Calculated properties

Calculations on an In atom (bonded to 5 O; to 6 O without the defect; 2.41 Å from the defect) at an O vacancy holding one H (charge +1; as H on metal; the missing O was bonded to 2 In and 1 Ga; nearest metals Ga at 1.9 Å, In at 2.4 Å, In at 2.9 Å, Zn at 3.3 Å and Zn at 4.0 Å) in amorphous InGaZnO4 of low density (4.75 g/cm³) with r2SCAN (remark: such values missed their lab check, which had only other elements; a learned potential made the glass) yield a ¹¹⁵In NMR quadrupolar coupling parameter C_Q of 211 MHz and an EFG tensor asymmetry of 0.29.